Formula & Space group & Case & Theory & Remark & Relaxation volume (charge +1, Fermi level at the valence band top) [Å³] & Relaxation volume (charge +1, Fermi level at the conduction band bottom) [Å³] & Slope of the formation energy with tensile biaxial strain in the (001) plane (charge +1, Fermi level at the valence band top) [meV/%] & Slope of the formation energy with tensile strain under uniaxial stress along [100] (charge +1, Fermi level at the valence band top) [meV/%] \\
\hline
β-Ga2O3 & C2/m, no. 12 & complex of O-site C and the Ga self-interstitial, charge-state-specific ground-state geometry & HSE06 & not checked against measurements & 21.4 & 28.8 & -304 & -140 \\